Cr3Si-type Mo3Si, Au_Si defect, site fraction 1/8 by GGA-PBEsol → density of states within about 0.4 eV of the Fermi level 0.489 states/eV per atom
Y2PtCu4Ga3 [P-4m2, #115], Zr_Y defect, site fraction 1/8 by r²SCAN → density of states within about 0.4 eV of the Fermi level 0.504 states/eV per atom
Au3In2Sb2 [P-1, #2] by r²SCAN → density of states within about 0.4 eV of the Fermi level 0.359 states/eV per atom
TaNbMoMn [P4mm] by r2SCAN+rVV10 → density of states within about 0.4 eV of the Fermi level 0.619 states/eV per atom
IrNi3Si4 [R3, #146], Co_Ni defect, site fraction 1/12 by N12 → density of states within about 0.4 eV of the Fermi level 0.298 states/eV per atom
K2NbSnO6 [Fm-3m, #225], vanadium incorporated on the Nb sublattice, site fraction 1/4 by r²SCAN → density of states within about 0.4 eV of the Fermi level 0.376 states/eV per atom, spin polarisation near the Fermi level -56.24 %, net spin moment of the cell 3.945 μB, largest spin moment on one atom 0.308 μB
Ru3Pt5Al8 [Pm-3m, #221] by HSE (remark: doubtful) → density of states within about 0.4 eV of the Fermi level 0.248 states/eV per atom
Ir3Co11 [P-6m2, #187], Au_Ir defect (site 1 of 2), x_Au = 8.33% by GGA-PBEsol (remark: doubtful: differences from other cells or methods may come from unequal k-meshes, smearings or other settings) → density of states within about 0.4 eV of the Fermi level 1.125 states/eV per atom, spin polarisation near the Fermi level -27.76 %, net spin moment of the cell 72.59 μB, largest spin moment on one atom 1.734 μB
BaAuGe [P6_3/mmc, #194], neutral V_Ge defect, 24 atoms per supercell by HSE → density of states within about 0.4 eV of the Fermi level 0.542 states/eV per atom
Ga6N3P2As [Pm], B substituting for Ga (site 4 of 6), 1 in 12 by HSE → density of states within about 0.4 eV of the Fermi level 0.016 states/eV per atom
beta-Ti3Au [Pm-3n, #223], Ta_Au defect, site fraction 1/8 by r²SCAN → density of states within about 0.4 eV of the Fermi level 1.155 states/eV per atom
Y2CuS [P2_1/m, #11] by r²SCAN → density of states within about 0.4 eV of the Fermi level 0.528 states/eV per atom
Zr3S3Se2Te [P3m1], P substituting for Se (site 2 of 2), 25% P by rVV10 → density of states within about 0.4 eV of the Fermi level 0.265 states/eV per atom
Sr6Zn5Al [P2/m, #10], Pb_Al defect, site fraction 1/4 by r2SCAN+rVV10 → density of states within about 0.4 eV of the Fermi level 0.639 states/eV per atom
Hf2GeSb [P63/mmc], Sn substituting for Ge, 1 in 8 by HSE → density of states within about 0.4 eV of the Fermi level 0.384 states/eV per atom
Hf3Rh2NiInAl2 [Cm, #8], neutral Hf_Al defect, 27 atoms per supercell by GGA-PBEsol → density of states within about 0.4 eV of the Fermi level 0.508 states/eV per atom
RhPd8 [I4/mmm, #139] by v2-sregTM → density of states within about 0.4 eV of the Fermi level 1.763 states/eV per atom
C15 ScIr2 [Fd-3m] by r²SCAN → density of states within about 0.4 eV of the Fermi level 0.752 states/eV per atom
MoRh6Sn [P4/mmm, #123] by optB86b-vdW → density of states within about 0.4 eV of the Fermi level 0.748 states/eV per atom
Fe3C-type Pt3Si, Cu_Pt defect (site 2 of 2), site fraction 1/24 by GGA-PBEsol → density of states within about 0.4 eV of the Fermi level 0.290 states/eV per atom
theta-Al2Cu [I4/mcm, #140], Nb_Cu defect, x_Nb = 6.25% by MS-B86bl → density of states within about 0.4 eV of the Fermi level 0.363 states/eV per atom
Rh4InSe8 [F-43m, #216] by r2SCAN+SOC → density of states within about 0.4 eV of the Fermi level 0.495 states/eV per atom
HfZr2S2Te2Se2 [Cm, #8] by r²SCAN → density of states within about 0.4 eV of the Fermi level 0.175 states/eV per atom
Pt5Al [P4/mmm, #123], neutral V_Al defect, 54 atoms per supercell by GGA-PBEsol → density of states within about 0.4 eV of the Fermi level 1.030 states/eV per atom